Computed values

B(NMe2)3 adsorbed on hydroxylated α-Al2O3(0001), with 15.3 bridging OH per nm² (undissociated, 0.73 molecules/nm²) was studied in r2SCAN+rVV10, where its surface deformation energy equals 0.02 eV, its ΔE$_{def}$ of the adsorbate equals 0.07 eV, its interaction energy (E$_{int}$) of the distorted fragments, adsorbate and surface equals -0.85 eV and its E$_c$^nl contribution to E$_{ads}$ equals -0.55 eV.
Within r2SCAN+rVV10, the reaction O-[C6H15Si]* + MoCl5 → O-MoCl4* + [C6H15Si]Cl at a full inhibitor layer of (tert-butyl)(dimethylamino)dimethylsilane (bound by SiMe2(tBu)(NMe2) + H* → SiC6H15* + C2H7N; 2.1 per nm²) on a-SiO$_2$ with an OH site density of 4.1 sites/nm² (1.45 nm² surface unit cell) (remark: one patch of a glass that a learned potential made; the slab has a lower form) is found to have a reacting Si-Cl distance at the transition state of 2.90 Å, a reacting Mo-O distance at the transition state of 2.35 Å, a reacting Si-O distance at the transition state of 2.18 Å and a reacting Mo-Cl distance at the transition state of 2.32 Å.